With r²SCAN, we obtain for the (211) surface plane of zinc beryllium selenide Zn3BeSe4 (space group P-43m, cubic) a surface energy of 0.66 J/m².